With r²SCAN, we obtain for tetragonal Al1 Au1 Bi1 (P4/nmm, #129) a number of 5d electrons per gold atom in filled states of 9.6, an occupied Au 5d band center relative to the Fermi level of -5.74 eV, a number of 3p electrons per aluminum atom in filled states of 2.1, an occupied Al 3p band center relative to the Fermi level of -4.64 eV, a number of 6s electrons per bismuth atom in filled states of 1.9 and an occupied Bi 6s band center relative to the Fermi level of -10.85 eV.